First-principles data

(110) cubic La3Cu3Sb4 surface (I-43d) by r2SCAN -> ionization energy 4.47 eV
triclinic Ga2Al5IrO12 (P-1) by HSE06 -> ΔE_f -2.50 eV atom⁻¹